Relaxed structures from a DFT study of Cu substituting for Al at the coincidence interface of RuAl(110) with N-terminated TiN(111)

They can include metastable forms and reference structures, such as a clean host or a free molecule. Learned potentials proposed many of the starting structures, and made any amorphous part.

A periodic cell (Al77CuN84Ru78Ti63), relaxed in r2SCAN with the first 68 atoms held:
303
Lattice="-2.9827 8.4365 0 -17.8964 -4.2182 0 0.0428 -0.6317 20.9972" pbc="T T T"
Ti -6.276 -0.769 17.341
Ti -1.321 0.802 17.264
Ti -15.205 1.019 17.34
Ti -4.257 1.421 17.283
Ti -18.213 1.636 17.342
Ti -11.225 5.445 17.327
Ti -3.301 6.458 17.33
Ti -16.229 -4.036 17.393
Ti -11.24 -2.417 17.398
Ti -17.233 -1.185 17.447
Ti -9.238 -0.168 17.371
Ti -12.188 0.432 17.402
Ti -7.21 2.055 17.411
Ti -16.2 3.789 17.416
Ti -5.223 4.242 17.444
Ti -8.235 4.855 17.353
Ti -6.272 7.06 17.384
Ti -14.247 -1.791 17.511
Ti -10.185 2.658 17.452
Ti -13.209 3.204 17.458
Ti -2.273 3.633 17.485
N -17.883 -4.485 18.329
N -19.894 1.172 18.316
N -3.921 3.05 18.325
N -17.866 3.3 18.32
N -6.909 3.782 18.322
N -18.877 -1.853 18.401
N -2.942 0.342 18.428
N -14.887 2.618 18.404
N -9.933 4.431 18.433
N -4.916 5.973 18.383
N -15.898 -2.361 18.492
N -10.828 -0.698 18.526
N -16.986 0.495 18.493
N -5.899 0.877 18.505
N -8.864 1.602 18.53
N -11.845 2.06 18.506
N -12.892 4.904 18.521
N -12.853 -2.908 18.565
N -7.933 -1.406 18.616
N -13.88 -0.031 18.613
N -7.905 6.545 18.618
Ru -12.301 -0.96 19.931
Ru -15.267 -0.964 19.99
Ru -9.402 -0.799 20.03
Ru -6.415 -0.804 19.986
Al -1.974 1.276 20.005
Ru -18.279 -0.886 20.083
Ru -3.489 -0.833 20.1
Al -13.861 1.266 20.127
Ru -9.4 3.31 20.069
Ru -12.399 3.364 20.076
Al -10.833 5.459 20.068
Al -16.813 -3.007 20.161
Al -10.811 -3.02 20.215
Al -19.839 1.221 20.199
Al -16.813 1.253 20.227
Al -10.934 1.277 20.153
Al -7.927 1.266 20.227
Al -4.974 1.277 20.187
Ru -18.278 3.332 20.22
Ru -3.528 3.348 20.229
Ru -15.349 3.351 20.187
Ru -6.46 3.392 20.171
Al -7.901 5.463 20.235
Al -4.966 5.511 20.235
Ru -3.383 7.598 20.181
Al -13.825 -3.034 20.267
Ru -18.414 -2.357 1.164
Ru -15.412 -2.359 1.217
Ru -12.383 -2.336 1.226
Al -16.876 -0.254 1.246
Al -13.91 -0.26 1.247
Ru -15.365 1.834 1.181
Ru -12.414 1.833 1.157
Ru -9.448 1.834 1.208
Ru -18.372 1.864 1.206
Ru -6.46 1.863 1.219
Ru -3.458 1.893 1.181
Al -13.866 3.971 1.246
Al -10.92 3.965 1.207
Ru -12.384 6.112 1.183
Ru -9.461 6.096 1.154
Ru -6.48 6.093 1.246
Ru -3.48 6.081 1.211
Al -10.931 -0.245 1.264
Al -7.913 -0.24 1.277
Al -4.967 -0.231 1.272
Al -2.029 -0.24 1.259
Al -19.902 3.969 1.307
Al -16.864 3.972 1.318
Al -7.978 3.971 1.276
Al -4.99 3.985 1.347
Al -1.936 3.984 1.266
Al -16.924 -2.355 3.317
Al -13.899 -2.357 3.337
Al -10.898 -2.359 3.333
Ru -12.414 -0.252 3.344
Ru -15.407 -0.248 3.341
Al -19.875 1.873 3.34
Al -16.883 1.867 3.328
Al -13.904 1.855 3.323
Al -10.934 1.855 3.325
Al -7.936 1.861 3.342
Al -4.947 1.87 3.34
Al -1.992 1.869 3.326
Ru -12.407 3.962 3.321
Ru -9.449 3.966 3.331
Al -10.916 6.077 3.324
Al -7.97 6.078 3.332
Al -4.965 6.081 3.345
Ru -9.425 -0.25 3.358
Ru -18.383 -0.241 3.353
Ru -6.447 -0.244 3.354
Ru -3.48 -0.239 3.357
Ru -18.383 3.979 3.369
Ru -15.376 3.969 3.354
Ru -6.468 3.969 3.377
Ru -3.458 3.973 3.371
Ru -3.493 8.198 3.357
Ru -15.413 -2.357 5.412
Ru -12.394 -2.364 5.441
Ru -9.422 -2.365 5.437
Ru -18.411 -2.35 5.444
Ru -12.427 1.859 5.429
Ru -9.419 1.862 5.426
Ru -9.439 6.077 5.448
Ru -6.46 6.082 5.443
Al -16.905 -0.242 5.473
Al -13.911 -0.25 5.457
Al -10.922 -0.247 5.455
Al -7.918 -0.246 5.472
Al -4.968 -0.246 5.476
Al -2.005 -0.244 5.466
Ru -18.383 1.873 5.46
Ru -15.408 1.866 5.457
Ru -6.436 1.865 5.47
Ru -3.481 1.87 5.481
Al -19.889 3.976 5.457
Al -16.864 3.977 5.475
Al -13.902 3.965 5.476
Al -10.938 3.961 5.459
Al -7.951 3.971 5.461
Al -4.952 3.976 5.475
Al -1.985 3.981 5.482
Ru -3.474 6.083 5.458
Al -13.918 -2.342 7.446
Al -10.857 -2.362 7.524
Al -16.929 -2.348 7.47
Al -13.925 1.848 7.518
Al -10.904 1.846 7.454
Al -7.907 1.862 7.525
Al -10.919 6.065 7.528
Al -7.974 6.071 7.524
Al -4.955 6.078 7.538
Ru -12.404 -0.266 7.599
Ru -9.412 -0.256 7.561
Ru -6.424 -0.263 7.646
Ru -3.498 -0.28 7.618
Ru -0.516 -0.269 7.572
Ru -18.417 -0.22 7.625
Ru -15.415 -0.236 7.592
Al -19.869 1.876 7.554
Al -16.932 1.877 7.563
Al -4.964 1.867 7.594
Al -2.02 1.86 7.556
Ru -12.434 3.942 7.609
Ru -18.378 3.994 7.564
Ru -9.432 3.967 7.582
Ru -6.439 3.999 7.593
Ru -3.47 4 7.645
Ru -15.393 3.986 7.704
Ru -12.494 -2.454 9.537
Ru -15.457 -2.348 9.538
Al -19.898 4.012 9.534
Ru -18.383 -2.374 9.61
Al -16.909 -0.264 9.578
Al -10.888 -0.346 9.587
Al -7.941 -0.264 9.563
Al -13.905 -0.239 9.602
Al -2.044 -0.213 9.585
Ru -12.305 1.842 9.573
Ru -9.385 1.804 9.626
Al -10.871 3.918 9.61
Al -7.92 3.93 9.57
Al -4.907 3.923 9.645
Ru -9.375 -2.405 9.687
Al -5.01 -0.26 9.73
Ru -3.441 1.835 9.722
Ru -15.403 1.903 9.655
Ru -6.439 1.891 9.725
Al -1.977 3.926 9.677
Cu -16.974 3.967 9.692
Ru -18.492 1.937 9.844
Al -13.835 3.919 9.823
Ru -9.43 6.003 9.811
Ru -6.441 5.997 9.767
Ru -3.541 6.16 9.861
N -7.938 -1.341 11.179
N -0.014 -0.317 11.226
N -1.976 5.232 11.181
N -7.911 6.613 11.181
N -2.953 0.299 11.277
N -16.776 0.478 11.317
N -3.999 3.141 11.292
N -17.863 3.322 11.347
N -6.978 3.605 11.267
N -9.944 4.331 11.292
N -5.012 5.904 11.268
N -12.843 -2.921 11.444
N -18.852 -1.63 11.388
N -10.909 -0.742 11.449
N -5.911 0.774 11.364
N -14.849 2.824 11.38
N -12.896 4.869 11.372
N -15.857 -2.323 11.455
N -13.847 -0.173 11.482
N -8.93 1.429 11.475
N -11.921 2.165 11.476
Ti -13.566 1.577 12.324
Ti -2.631 2 12.341
Ti -16.521 2.181 12.317
Ti -5.657 2.546 12.345
Ti -19.514 2.767 12.297
Ti -14.515 -3.433 12.38
Ti -17.526 -2.803 12.373
Ti -9.572 -1.847 12.415
Ti -15.52 -0.653 12.449
Ti -7.607 0.353 12.443
Ti -10.615 0.977 12.36
Ti -8.63 3.156 12.386
Ti -3.656 4.768 12.399
Ti -6.603 5.374 12.426
Ti -4.608 7.626 12.4
Ti -12.537 -1.248 12.457
Ti -4.618 -0.239 12.47
Ti -18.527 -0.041 12.463
Ti -11.586 3.791 12.519
Ti -14.531 4.412 12.523
Ti -9.567 5.976 12.456
N -1.312 0.845 13.639
N -18.194 1.655 13.635
N -2.297 3.657 13.649
N -5.278 4.23 13.637
N -3.29 6.454 13.612
N -6.276 7.036 13.642
N -16.22 -4.009 13.667
N -11.218 -2.378 13.748
N -14.208 -1.805 13.739
N -17.194 -1.18 13.689
N -6.277 -0.794 13.686
N -9.244 -0.186 13.722
N -12.222 0.433 13.745
N -15.202 1.043 13.698
N -4.286 1.442 13.657
N -7.26 2.023 13.682
N -10.235 2.631 13.72
N -13.212 3.231 13.744
N -16.202 3.838 13.719
N -8.251 4.837 13.652
N -11.226 5.468 13.696
Ti -17.865 -4.543 14.817
Ti -2.97 0.263 14.842
Ti -15.881 -2.303 14.928
Ti -18.879 -1.712 14.868
Ti -7.902 -1.323 14.911
Ti -10.862 -0.722 14.932
Ti -13.866 -0.13 14.942
Ti -16.866 0.496 14.894
Ti -5.947 0.879 14.889
Ti -19.868 1.117 14.863
Ti -8.911 1.499 14.931
Ti -11.899 2.099 14.944
Ti -14.865 2.702 14.92
Ti -3.942 3.109 14.858
Ti -17.857 3.295 14.857
Ti -6.928 3.711 14.868
Ti -9.894 4.33 14.911
Ti -4.98 5.931 14.867
Ti -7.936 6.531 14.888
Ti -12.894 -2.9 14.973
Ti -12.875 4.942 14.955
N -1.642 -0.851 16.047
N -14.533 -3.434 16.125
N -17.534 -2.85 16.06
N -4.615 -0.258 16.104
N -18.536 -0.059 16.098
N -7.591 0.372 16.147
N -13.549 1.549 16.147
N -2.631 1.978 16.054
N -16.541 2.165 16.103
N -5.606 2.58 16.082
N -19.529 2.794 16.051
N -8.58 3.185 16.117
N -11.557 3.766 16.142
N -3.62 4.777 16.059
N -6.594 5.396 16.081
N -9.564 6.002 16.113
N -9.567 -1.829 16.155
N -12.555 -1.249 16.19
N -15.546 -0.675 16.164
N -10.564 0.978 16.161
N -14.53 4.363 16.154

A periodic cell (Al77CuN84Ru78Ti63), relaxed in r2SCAN with the first 68 atoms held:
303
Lattice="-2.9827 8.4365 0 -17.8964 -4.2182 0 0.0428 -0.6317 20.9972" pbc="T T T"
Ti -6.276 -0.769 17.341
Ti -1.321 0.802 17.264
Ti -15.205 1.019 17.34
Ti -4.257 1.421 17.283
Ti -18.213 1.636 17.342
Ti -11.225 5.445 17.327
Ti -3.301 6.458 17.33
Ti -16.229 -4.036 17.393
Ti -11.24 -2.417 17.398
Ti -17.233 -1.185 17.447
Ti -9.238 -0.168 17.371
Ti -12.188 0.432 17.402
Ti -7.21 2.055 17.411
Ti -16.2 3.789 17.416
Ti -5.223 4.242 17.444
Ti -8.235 4.855 17.353
Ti -6.272 7.06 17.384
Ti -14.247 -1.791 17.511
Ti -10.185 2.658 17.452
Ti -13.209 3.204 17.458
Ti -2.273 3.633 17.485
N -17.883 -4.485 18.329
N -19.894 1.172 18.316
N -3.921 3.05 18.325
N -17.866 3.3 18.32
N -6.909 3.782 18.322
N -18.877 -1.853 18.401
N -2.942 0.342 18.428
N -14.887 2.618 18.404
N -9.933 4.431 18.433
N -4.916 5.973 18.383
N -15.898 -2.361 18.492
N -10.828 -0.698 18.526
N -16.986 0.495 18.493
N -5.899 0.877 18.505
N -8.864 1.602 18.53
N -11.845 2.06 18.506
N -12.892 4.904 18.521
N -12.853 -2.908 18.565
N -7.933 -1.406 18.616
N -13.88 -0.031 18.613
N -7.905 6.545 18.618
Ru -12.301 -0.96 19.931
Ru -15.267 -0.964 19.99
Ru -9.402 -0.799 20.03
Ru -6.415 -0.804 19.986
Al -1.974 1.276 20.005
Ru -18.279 -0.886 20.083
Ru -3.489 -0.833 20.1
Al -13.861 1.266 20.127
Ru -9.4 3.31 20.069
Ru -12.399 3.364 20.076
Al -10.833 5.459 20.068
Al -16.813 -3.007 20.161
Al -10.811 -3.02 20.215
Al -19.839 1.221 20.199
Al -16.813 1.253 20.227
Al -10.934 1.277 20.153
Al -7.927 1.266 20.227
Al -4.974 1.277 20.187
Ru -18.278 3.332 20.22
Ru -3.528 3.348 20.229
Ru -15.349 3.351 20.187
Ru -6.46 3.392 20.171
Al -7.901 5.463 20.235
Al -4.966 5.511 20.235
Ru -3.383 7.598 20.181
Al -13.825 -3.034 20.267
Ru -18.408 -2.362 1.17
Ru -15.409 -2.365 1.219
Ru -12.38 -2.34 1.228
Al -16.873 -0.259 1.248
Al -13.908 -0.264 1.246
Ru -15.363 1.829 1.182
Ru -12.41 1.829 1.157
Ru -9.444 1.831 1.208
Ru -18.369 1.86 1.209
Ru -6.455 1.861 1.22
Ru -3.453 1.89 1.182
Al -13.862 3.967 1.246
Al -10.916 3.962 1.206
Ru -12.382 6.108 1.184
Ru -9.458 6.093 1.155
Ru -6.475 6.09 1.248
Ru -3.476 6.077 1.215
Al -10.926 -0.249 1.262
Al -7.909 -0.243 1.276
Al -4.96 -0.234 1.275
Al -2.024 -0.244 1.261
Al -19.897 3.965 1.308
Al -16.861 3.966 1.319
Al -7.974 3.969 1.276
Al -4.985 3.982 1.349
Al -1.93 3.98 1.27
Al -16.907 -2.366 3.329
Al -13.894 -2.368 3.341
Al -10.891 -2.366 3.333
Ru -15.397 -0.262 3.342
Ru -12.407 -0.257 3.341
Al -13.896 1.849 3.319
Al -10.927 1.85 3.326
Al -19.863 1.861 3.348
Al -16.879 1.855 3.333
Al -7.929 1.856 3.342
Al -4.937 1.864 3.341
Al -1.984 1.861 3.328
Ru -12.398 3.957 3.319
Ru -9.442 3.962 3.331
Al -10.911 6.073 3.326
Al -7.961 6.074 3.333
Ru -18.373 -0.254 3.359
Ru -9.418 -0.255 3.357
Ru -6.44 -0.249 3.353
Ru -3.467 -0.247 3.363
Ru -18.375 3.966 3.373
Ru -15.372 3.961 3.353
Ru -6.458 3.963 3.38
Ru -3.449 3.967 3.377
Al -4.953 6.073 3.351
Ru -3.483 8.187 3.361
Ru -18.399 -2.368 5.446
Ru -15.387 -2.38 5.437
Ru -12.384 -2.375 5.439
Ru -9.416 -2.373 5.443
Ru -15.391 1.847 5.449
Ru -12.418 1.851 5.429
Ru -9.41 1.856 5.425
Ru -9.429 6.069 5.448
Ru -6.448 6.074 5.445
Al -16.888 -0.262 5.475
Al -13.896 -0.267 5.453
Al -10.913 -0.256 5.454
Al -7.906 -0.253 5.469
Al -4.957 -0.255 5.475
Al -1.984 -0.258 5.48
Ru -18.372 1.857 5.482
Ru -6.423 1.858 5.469
Ru -3.466 1.859 5.484
Al -19.871 3.962 5.47
Al -16.86 3.957 5.478
Al -13.886 3.955 5.469
Al -10.93 3.954 5.459
Al -7.941 3.963 5.46
Al -4.935 3.969 5.48
Al -1.971 3.967 5.49
Ru -3.454 6.074 5.469
Al -16.919 -2.376 7.46
Al -13.855 -2.371 7.489
Al -10.868 -2.373 7.539
Al -13.937 1.838 7.529
Al -10.889 1.84 7.457
Al -7.894 1.852 7.521
Al -10.909 6.055 7.528
Al -7.963 6.062 7.524
Al -4.942 6.062 7.543
Ru -15.385 -0.274 7.587
Ru -12.396 -0.257 7.589
Ru -9.396 -0.268 7.551
Ru -6.408 -0.272 7.646
Ru -3.484 -0.292 7.614
Ru -0.498 -0.291 7.588
Ru -18.398 -0.245 7.633
Al -16.882 1.845 7.553
Al -1.998 1.844 7.561
Al -19.841 1.853 7.599
Al -4.948 1.857 7.593
Ru -12.422 3.932 7.616
Ru -18.372 3.961 7.636
Ru -15.365 3.96 7.625
Ru -9.419 3.959 7.581
Ru -6.424 3.988 7.592
Ru -3.444 3.987 7.654
Ru -15.458 -2.399 9.533
Ru -18.33 -2.452 9.6
Ru -12.444 -2.401 9.625
Al -16.882 -0.334 9.552
Al -13.903 -0.28 9.605
Al -10.866 -0.314 9.562
Al -7.929 -0.269 9.559
Al -2.044 -0.238 9.596
Ru -12.316 1.841 9.57
Ru -9.367 1.799 9.621
Cu -19.869 3.896 9.633
Al -10.863 3.908 9.612
Al -7.91 3.92 9.567
Al -4.888 3.907 9.639
Ru -9.367 -2.41 9.691
Al -4.994 -0.266 9.733
Ru -3.425 1.822 9.721
Ru -15.418 1.866 9.701
Ru -6.423 1.88 9.72
Al -1.928 3.891 9.711
Al -16.895 3.982 9.66
Al -13.855 3.925 9.783
Ru -9.426 5.997 9.811
Ru -6.442 5.981 9.769
Ru -18.299 1.846 9.887
Ru -3.566 6.122 9.877
N -7.94 -1.343 11.178
N -16.808 0.53 11.242
N -1.972 5.263 11.17
N -7.914 6.612 11.18
N -18.861 -1.603 11.341
N -0.04 -0.282 11.274
N -2.968 0.297 11.277
N -3.998 3.135 11.292
N -17.827 3.367 11.323
N -6.981 3.602 11.267
N -9.947 4.329 11.294
N -5.028 5.906 11.279
N -10.933 -0.765 11.416
N -5.916 0.773 11.37
N -14.868 2.846 11.397
N -12.902 4.865 11.369
N -12.88 -2.957 11.474
N -15.868 -2.283 11.453
N -13.857 -0.173 11.484
N -8.937 1.426 11.477
N -11.925 2.16 11.471
Ti -19.535 2.804 12.246
Ti -10.623 0.967 12.349
Ti -13.577 1.586 12.31
Ti -2.638 2.002 12.342
Ti -16.528 2.183 12.322
Ti -5.66 2.545 12.347
Ti -14.539 -3.396 12.405
Ti -17.549 -2.796 12.352
Ti -9.574 -1.851 12.411
Ti -7.611 0.35 12.442
Ti -8.634 3.151 12.384
Ti -3.669 4.77 12.4
Ti -6.609 5.374 12.429
Ti -4.612 7.625 12.395
Ti -12.549 -1.242 12.467
Ti -15.536 -0.637 12.451
Ti -4.624 -0.238 12.473
Ti -18.558 -0.038 12.469
Ti -11.588 3.788 12.515
Ti -14.527 4.411 12.528
Ti -9.571 5.973 12.457
N -1.319 0.856 13.64
N -18.198 1.671 13.623
N -2.303 3.662 13.641
N -5.281 4.232 13.636
N -3.291 6.458 13.601
N -6.282 7.038 13.648
N -16.231 -4.002 13.656
N -11.223 -2.374 13.749
N -14.223 -1.791 13.737
N -17.209 -1.166 13.683
N -6.282 -0.795 13.687
N -9.253 -0.189 13.717
N -12.227 0.432 13.74
N -15.214 1.054 13.692
N -4.29 1.442 13.659
N -7.264 2.022 13.682
N -10.241 2.627 13.717
N -13.216 3.23 13.743
N -16.206 3.847 13.736
N -8.256 4.835 13.653
N -11.231 5.466 13.694
Ti -17.868 -4.537 14.813
Ti -2.974 0.263 14.845
Ti -15.896 -2.289 14.924
Ti -18.882 -1.701 14.866
Ti -7.908 -1.325 14.909
Ti -10.864 -0.721 14.93
Ti -13.877 -0.128 14.94
Ti -16.867 0.501 14.899
Ti -5.951 0.879 14.89
Ti -19.867 1.125 14.854
Ti -8.916 1.498 14.927
Ti -11.904 2.096 14.94
Ti -14.87 2.7 14.924
Ti -3.94 3.114 14.856
Ti -17.864 3.298 14.858
Ti -6.931 3.711 14.869
Ti -9.898 4.328 14.909
Ti -4.985 5.932 14.871
Ti -7.945 6.53 14.893
Ti -12.898 -2.897 14.98
Ti -12.879 4.944 14.954
N -1.644 -0.85 16.047
N -19.532 2.798 16.049
N -14.54 -3.431 16.122
N -17.539 -2.847 16.059
N -4.618 -0.257 16.104
N -18.54 -0.055 16.097
N -7.592 0.371 16.146
N -13.55 1.551 16.148
N -2.632 1.979 16.053
N -16.546 2.169 16.103
N -5.606 2.58 16.081
N -8.583 3.184 16.116
N -11.56 3.764 16.14
N -3.622 4.781 16.057
N -6.595 5.396 16.081
N -9.569 6 16.113
N -9.569 -1.829 16.155
N -12.558 -1.247 16.19
N -15.551 -0.67 16.166
N -10.566 0.978 16.16
N -14.534 4.365 16.154

A periodic cell (Al77CuN84Ru78Ti63), relaxed in r2SCAN with the first 68 atoms held:
303
Lattice="-2.9827 8.4365 0 -17.8964 -4.2182 0 0.0428 -0.6317 20.9972" pbc="T T T"
Ti -6.276 -0.769 17.341
Ti -1.321 0.802 17.264
Ti -15.205 1.019 17.34
Ti -4.257 1.421 17.283
Ti -18.213 1.636 17.342
Ti -11.225 5.445 17.327
Ti -3.301 6.458 17.33
Ti -16.229 -4.036 17.393
Ti -11.24 -2.417 17.398
Ti -17.233 -1.185 17.447
Ti -9.238 -0.168 17.371
Ti -12.188 0.432 17.402
Ti -7.21 2.055 17.411
Ti -16.2 3.789 17.416
Ti -5.223 4.242 17.444
Ti -8.235 4.855 17.353
Ti -6.272 7.06 17.384
Ti -14.247 -1.791 17.511
Ti -10.185 2.658 17.452
Ti -13.209 3.204 17.458
Ti -2.273 3.633 17.485
N -17.883 -4.485 18.329
N -19.894 1.172 18.316
N -3.921 3.05 18.325
N -17.866 3.3 18.32
N -6.909 3.782 18.322
N -18.877 -1.853 18.401
N -2.942 0.342 18.428
N -14.887 2.618 18.404
N -9.933 4.431 18.433
N -4.916 5.973 18.383
N -15.898 -2.361 18.492
N -10.828 -0.698 18.526
N -16.986 0.495 18.493
N -5.899 0.877 18.505
N -8.864 1.602 18.53
N -11.845 2.06 18.506
N -12.892 4.904 18.521
N -12.853 -2.908 18.565
N -7.933 -1.406 18.616
N -13.88 -0.031 18.613
N -7.905 6.545 18.618
Ru -12.301 -0.96 19.931
Ru -15.267 -0.964 19.99
Ru -9.402 -0.799 20.03
Ru -6.415 -0.804 19.986
Al -1.974 1.276 20.005
Ru -18.279 -0.886 20.083
Ru -3.489 -0.833 20.1
Al -13.861 1.266 20.127
Ru -9.4 3.31 20.069
Ru -12.399 3.364 20.076
Al -10.833 5.459 20.068
Al -16.813 -3.007 20.161
Al -10.811 -3.02 20.215
Al -19.839 1.221 20.199
Al -16.813 1.253 20.227
Al -10.934 1.277 20.153
Al -7.927 1.266 20.227
Al -4.974 1.277 20.187
Ru -18.278 3.332 20.22
Ru -3.528 3.348 20.229
Ru -15.349 3.351 20.187
Ru -6.46 3.392 20.171
Al -7.901 5.463 20.235
Al -4.966 5.511 20.235
Ru -3.383 7.598 20.181
Al -13.825 -3.034 20.267
Ru -18.411 -2.355 1.167
Ru -15.411 -2.359 1.219
Ru -12.381 -2.334 1.229
Al -16.874 -0.253 1.246
Al -13.909 -0.259 1.245
Ru -15.364 1.835 1.181
Ru -12.412 1.834 1.157
Ru -9.447 1.838 1.21
Ru -18.372 1.866 1.207
Ru -6.458 1.866 1.222
Ru -3.456 1.891 1.183
Al -13.864 3.973 1.246
Al -10.919 3.968 1.206
Ru -12.383 6.114 1.186
Ru -9.461 6.098 1.156
Ru -6.478 6.094 1.248
Ru -3.48 6.083 1.215
Al -10.928 -0.243 1.264
Al -7.913 -0.237 1.278
Al -4.966 -0.229 1.273
Al -2.026 -0.239 1.259
Al -19.901 3.971 1.308
Al -16.863 3.973 1.318
Al -7.976 3.973 1.277
Al -4.987 3.986 1.347
Al -1.936 3.985 1.267
Al -16.914 -2.355 3.326
Al -13.897 -2.356 3.341
Al -10.895 -2.356 3.337
Ru -15.401 -0.247 3.34
Ru -12.412 -0.247 3.343
Al -19.872 1.873 3.341
Al -16.881 1.868 3.327
Al -13.899 1.86 3.32
Al -10.931 1.86 3.326
Al -7.933 1.867 3.338
Al -4.945 1.872 3.338
Al -1.989 1.87 3.326
Ru -12.401 3.968 3.32
Ru -9.45 3.976 3.331
Al -10.91 6.083 3.335
Al -7.965 6.083 3.334
Ru -18.378 -0.243 3.352
Ru -9.423 -0.246 3.362
Ru -6.446 -0.244 3.355
Ru -3.473 -0.24 3.357
Ru -18.38 3.98 3.37
Ru -15.374 3.972 3.352
Ru -6.462 3.976 3.378
Ru -3.457 3.975 3.373
Al -4.971 6.083 3.357
Ru -3.49 8.198 3.358
Ru -15.397 -2.356 5.431
Ru -12.39 -2.359 5.444
Ru -9.412 -2.36 5.444
Ru -18.404 -2.348 5.446
Ru -15.399 1.867 5.447
Ru -12.423 1.866 5.429
Ru -9.416 1.861 5.423
Al -16.897 -0.243 5.473
Al -13.906 -0.249 5.459
Al -10.92 -0.247 5.456
Al -7.906 -0.248 5.469
Al -4.966 -0.226 5.467
Al -2.008 -0.242 5.465
Ru -18.379 1.873 5.459
Ru -6.434 1.872 5.468
Ru -3.474 1.881 5.478
Al -19.881 3.98 5.46
Al -16.862 3.979 5.475
Al -13.891 3.972 5.471
Al -10.93 3.968 5.458
Al -7.948 3.963 5.454
Al -4.953 3.989 5.471
Al -1.98 3.987 5.481
Ru -9.405 6.079 5.478
Ru -6.497 6.089 5.486
Ru -3.475 6.09 5.457
Al -10.869 -2.357 7.539
Al -16.915 -2.347 7.48
Al -13.873 -2.346 7.496
Al -13.947 1.857 7.532
Al -10.89 1.856 7.455
Al -7.901 1.866 7.523
Al -10.909 6.072 7.536
Al -4.954 6.09 7.541
Ru -9.397 -0.251 7.551
Ru -6.407 -0.262 7.643
Ru -3.512 -0.268 7.608
Ru -0.519 -0.255 7.572
Ru -18.416 -0.21 7.618
Ru -15.406 -0.242 7.592
Ru -12.399 -0.239 7.587
Al -19.871 1.885 7.551
Al -16.905 1.879 7.552
Al -4.961 1.879 7.587
Al -2.016 1.872 7.551
Ru -12.421 3.943 7.616
Ru -18.368 3.986 7.582
Ru -15.364 3.98 7.633
Ru -9.416 3.982 7.572
Ru -6.436 4.008 7.582
Ru -3.472 4.007 7.642
Cu -7.954 6.067 7.622
Al -19.909 4.028 9.53
Ru -18.388 -2.359 9.608
Ru -12.45 -2.383 9.622
Ru -15.459 -2.338 9.577
Al -16.924 -0.259 9.568
Al -10.868 -0.296 9.558
Al -7.934 -0.251 9.56
Al -13.897 -0.23 9.595
Al -2.049 -0.201 9.574
Ru -9.375 1.824 9.62
Ru -12.313 1.86 9.569
Al -10.863 3.925 9.602
Al -4.907 3.932 9.643
Al -16.92 4.004 9.638
Al -7.907 3.96 9.567
Ru -9.371 -2.396 9.697
Al -5.008 -0.263 9.735
Ru -3.441 1.844 9.712
Ru -15.457 1.878 9.712
Ru -6.435 1.9 9.715
Al -1.979 3.944 9.668
Ru -18.467 1.957 9.803
Al -13.865 3.934 9.786
Ru -9.448 6.014 9.825
Ru -6.416 6.016 9.753
Ru -3.531 6.171 9.866
N -7.939 -1.34 11.177
N -0.008 -0.32 11.23
N -1.962 5.24 11.179
N -7.904 6.616 11.178
N -2.953 0.304 11.271
N -16.756 0.493 11.304
N -3.995 3.145 11.287
N -17.841 3.35 11.305
N -6.982 3.593 11.264
N -9.946 4.329 11.286
N -5.013 5.897 11.259
N -18.852 -1.629 11.391
N -10.93 -0.769 11.408
N -5.914 0.775 11.359
N -14.863 2.84 11.396
N -12.902 4.865 11.367
N -12.875 -2.966 11.468
N -15.875 -2.313 11.476
N -13.847 -0.184 11.479
N -8.933 1.42 11.47
N -11.924 2.155 11.473
Ti -10.619 0.964 12.347
Ti -13.573 1.574 12.311
Ti -2.632 2.003 12.337
Ti -5.658 2.545 12.342
Ti -19.494 2.779 12.285
Ti -14.528 -3.413 12.405
Ti -17.538 -2.801 12.383
Ti -9.572 -1.854 12.414
Ti -7.608 0.349 12.444
Ti -16.508 2.174 12.351
Ti -8.633 3.148 12.384
Ti -3.657 4.773 12.396
Ti -6.606 5.373 12.408
Ti -4.606 7.627 12.395
Ti -12.541 -1.251 12.467
Ti -15.526 -0.647 12.453
Ti -4.619 -0.239 12.47
Ti -18.532 -0.031 12.456
Ti -11.588 3.785 12.511
Ti -14.522 4.404 12.53
Ti -9.569 5.975 12.454
N -1.316 0.843 13.638
N -18.194 1.664 13.63
N -2.297 3.659 13.646
N -5.28 4.23 13.634
N -8.251 4.835 13.648
N -3.29 6.455 13.603
N -6.277 7.034 13.636
N -16.224 -4.014 13.67
N -11.218 -2.378 13.749
N -14.211 -1.805 13.745
N -17.199 -1.176 13.691
N -6.278 -0.795 13.684
N -9.251 -0.189 13.715
N -12.222 0.427 13.739
N -15.202 1.046 13.697
N -4.287 1.443 13.655
N -7.262 2.021 13.679
N -10.238 2.626 13.713
N -13.212 3.227 13.743
N -16.204 3.838 13.736
N -11.226 5.464 13.692
Ti -17.867 -4.544 14.817
Ti -2.97 0.264 14.84
Ti -15.883 -2.304 14.933
Ti -18.88 -1.711 14.867
Ti -7.904 -1.324 14.908
Ti -10.862 -0.723 14.929
Ti -13.875 -0.131 14.938
Ti -16.87 0.494 14.898
Ti -5.949 0.879 14.888
Ti -19.866 1.119 14.858
Ti -8.915 1.497 14.927
Ti -11.901 2.095 14.937
Ti -14.861 2.699 14.928
Ti -3.942 3.11 14.858
Ti -17.859 3.293 14.863
Ti -6.928 3.71 14.866
Ti -9.897 4.327 14.907
Ti -4.983 5.93 14.863
Ti -7.937 6.53 14.885
Ti -12.891 -2.905 14.979
Ti -12.873 4.943 14.954
N -1.643 -0.852 16.046
N -14.534 -3.434 16.127
N -17.537 -2.85 16.061
N -4.616 -0.258 16.102
N -18.539 -0.058 16.099
N -7.591 0.371 16.145
N -13.547 1.547 16.149
N -2.632 1.979 16.052
N -16.542 2.165 16.105
N -5.606 2.58 16.08
N -19.531 2.794 16.052
N -8.581 3.185 16.115
N -11.557 3.763 16.14
N -3.622 4.779 16.056
N -6.594 5.396 16.078
N -9.565 6 16.11
N -9.567 -1.83 16.155
N -12.555 -1.249 16.189
N -15.547 -0.675 16.167
N -10.564 0.976 16.159
N -14.529 4.362 16.157
